[transition-state theory on r²SCAN+rVV10] amorphous SiO2 with a methylated surface, used as a model of SiOCH, having 2.8 Si-CH3 and 1.4 OH per square nanometer, bis(ethylcyclopentadienyl)ruthenium adsorbed on a full inhibitor layer of (dimethylamino)trimethylsilane (bound by SiMe3(NMe2) + H* → SiC3H9* + C2H7N; 0.7 per nm²), 1.45 nm² surface unit cell (remark: not checked against measurements; one patch of a glass that a learned potential made; the slab may have a lower form; with estimated vibrations): Arrhenius activation energy E_a,des for desorption of the intact molecule, T = 250 °C = 0.61 eV, log10 of the desorption prefactor of the molecularly adsorbed species in s⁻¹ at 250 °C = 18.2, log10 of the rate coefficient for molecular desorption in s⁻¹ at 150 °C = 10.9, log10 of the rate coefficient for molecular desorption in s⁻¹ at 250 °C = 12.4